DFT results

At the r2SCAN level, H_i in IGZO (R3m) (ordered model, charge +1) (remark: rough, as an atom is too loosely held to be harmonic) shows a H–O stretching force constant for the nearest O atom of 45.5 eV/Å², a force constant k of the H–Zn stretch (3 nearest Zn atoms) of 2.2 eV/Å², a H–O stretching force constant for the 2nd to 4th nearest O atoms of -0.5 eV/Å² and a H–In stretching force constant for the nearest In atom of 1.7 eV/Å².